Calculated properties

At the DFT-HSE06 level, Y₃MgN [No. 221] (+3% equibiaxial strain in (001), other strain components zero) shows a strain-induced change in total energy of 19.96 meV/atom and a mean in-plane stress (negative in compression) of 4.474 GPa. At the DFT-r2SCAN level, Fe2Co3Ge [P-3m1] (-1% uniaxial strain along [0001]) shows a V/N of 11.5 Å3/atom. At the DFT-r2SCAN level, Ag3SbO4 [P-43n] (-2% uniaxial strain along [110]) shows a V/N of 15.4 Å3/atom. According to PET-OMat-S+D3(BJ) (machine-learned potential), CH₃Cl [No. 36] (remark: without LO-TO splitting) has an ω_max(Γ) of 3099 cm^-1.